Simulation summary

With PET-OMat-S (machine-learned potential), we obtain for a sheet of Pt3Te2SSe3 (remark: doubtful: the cell and its end members may not have kept one structure) an energy of mixing from PtSSe and PtTeSe as such sheets of -2.878 meV/atom. With LDA, we obtain for a 2D sheet of Pt3S2Se3Te (remark: doubtful: it includes the strain energy of another functional's geometry) an energy of mixing from PtSSe and PtTeSe as such sheets of -8.951 meV/atom.